Compound & Space group & Case & Method & Remark & Result \\
\hline
tetragonal B$_{3}$InP$_{4}$ & P$\bar{4}$m2 & - & PBEsol & - & elastic Debye temperature 621.5 K \\
rhombohedral Sn$_{3}$Si$_{7}$ & R3m & +1.5% biaxial strain in (0001), no Poisson relaxation & TPSS & - & density of states within about 0.2 eV of the Fermi level 0.035 states/eV per atom \\
RbTl2Bi & Fm-3m & +1.6% biaxial strain in the (001) plane, other dimensions held & PW91 & - & density of states within about 0.2 eV of the Fermi level 0.168 states/eV per atom; mean Fermi velocity 5.322 10⁵ m/s \\
cubic YScAuGa & F$\bar{4}$3m & - & PBEsol & - & volume 21 Å³/atom \\
MoSe2 & - & sheet & HSE06@PBE & - & electron affinity 3.5 eV \\
WMoS$_{4}$ & - & two-dimensional structure & PW91 & - & ionization potential 5.9 eV \\
trigonal Zn$_{6}$SeS$_{2}$Te$_{3}$ & P31m & - & PBEsol+D3 & - & calculated band gap 0.4 eV \\
monoclinic In$_{5}$Ga$_{3}$Te$_{3}$Se$_{5}$ & Cm & -1% [010] uniaxial strain & PBE+D3(BJ) & doubtful: the gap is so narrow that the bands may be inverted & hole mass (harmonic mean over directions) 0.087 m_e \\
K2SnGeCl6 & Pm & - & r²SCAN & - & shortest distance from Cl to its first shell of neighbours 2.323 Å; longest distance from Cl to its first shell of neighbours 2.562 Å \\
tetragonal Nb$_{3}$MoCo$_{12}$ & P4/mmm & - & PET-OMat-S (machine-learned potential) & - & formation energy -0.1 eV/atom \\
SnGeSi2O8 & C2 & +2% uniaxial strain along [100] & PBE & - & lattice constant a 7.418 Å; lattice constant b 7.222 Å; lattice constant c 7.335 Å; density 3.173 g/cm³; mean distance to the nearest neighbour 1.683 Å; shortest distance from O to its first shell of neighbours 1.646 Å \\
tetragonal TiTaRu$_{2}$ & P4/mmm & - & PBE & without LO-TO splitting & highest zone-center phonon 265 cm-1 \\